DFT-PBEsol gives the (001) surface of In in Im-3m (11.2 Å film) a mean nearest-neighbour distance of 3.176 Å, a distance between the top and bottom atomic planes of the slab of 9.000 Å and a minimum interatomic distance of 3.171 Å.
DFT-PBE predicts that the (11-20) CaHfNP surface in R3m (5.3 Å thick) has a mean nearest-neighbour distance of 2.262 Å, a distance between the top and bottom atomic planes of the slab of 5.022 Å and a minimum interatomic distance of 2.062 Å.
DFT-PBE predicts that the (11-20) Cd5STe4 surface in R3m (6.9 Å thick) has a mean nearest-neighbour distance of 2.727 Å, a distance between the top and bottom atomic planes of the slab of 5.109 Å and a minimum interatomic distance of 2.494 Å.
DFT-PBEsol predicts that the (001) MnP-type PtSi surface (11.9 Å thick) has a mean nearest-neighbour distance of 2.405 Å, a distance between the top and bottom atomic planes of the slab of 10.85 Å and a minimum interatomic distance of 2.367 Å.
DFT-PBEsol predicts that the (11-20) Al2B3As5 surface in R3m (5.4 Å thick) has a mean nearest-neighbour distance of 2.076 Å, a distance between the top and bottom atomic planes of the slab of 4.599 Å and a minimum interatomic distance of 1.806 Å.
DFT-PBE gives the (100) In5P3As2 surface in Imm2 (4.3 Å thick) a mean nearest-neighbour distance of 2.538 Å, a distance between the top and bottom atomic planes of the slab of 2.865 Å and a minimum interatomic distance of 2.508 Å.
PBE+D3(BJ) gives a two-dimensional crystal of VSnS4 in P2/m (1-layer) a mean nearest-neighbour distance of 2.414 Å, a separation of the outermost nuclei along the surface normal of 2.894 Å, a length of lattice vector a of 3.427 Å and a lattice parameter b of 6.228 Å.
DFT-PBEsol gives the (001) surface of TaW2 in Fmmm (13.5 Å film) a mean nearest-neighbour distance of 2.710 Å, a distance between the top and bottom atomic planes of the slab of 11.16 Å and a minimum interatomic distance of 2.696 Å.
DFT-PBE gives the (10-10) InAlSe3 surface in R32 (3.9 Å thick) a mean nearest-neighbour distance of 2.513 Å, a distance between the top and bottom atomic planes of the slab of 3.035 Å and a minimum interatomic distance of 2.417 Å.
DFT-PBE predicts that the (11-20) GeSiCSn surface in R3m (7.5 Å thick) has a mean nearest-neighbour distance of 2.065 Å, a distance between the top and bottom atomic planes of the slab of 6.819 Å and a minimum interatomic distance of 1.797 Å.
DFT-PBE gives the (11-20) surface of NbVN2 in P-6m2 (8.6 Å film) a mean nearest-neighbour distance of 2.045 Å, a distance between the top and bottom atomic planes of the slab of 7.173 Å and a minimum interatomic distance of 1.914 Å.
DFT-PBEsol predicts that the (001) tetragonal AgO surface (6.9 Å thick) has a mean nearest-neighbour distance of 2.080 Å, a distance between the top and bottom atomic planes of the slab of 4.528 Å and a minimum interatomic distance of 2.002 Å.